Calculated properties

Crystal; Case; Method; Remark; Rigid separation energy of neutral SiF from the surface (no atoms relaxed) [eV]
initially clean Si(100)-p(2×2) (asymmetric dimers) with 3.4 HF/nm² added; recoil ejection of SiF from the surface, kick along the outward normal to the group SiF as a whole, which has 3 Si-Si bonds to the surface and whose Si lies 1.51 Å below the highest atom, 1.18 nm² cell at 0 K; r²SCAN; this method missed its lab check on differences between elements' cohesive energies; 6.39